| crystal | system | theory | remark | min. optical phonon freq. at Γ (imag. as negative) [cm⁻¹] |
|---|---|---|---|---|
| cubic perovskite KNiF$_3$ | +0.75% biaxial strain in the (001) plane | PBE | not the ground state | 122.5 |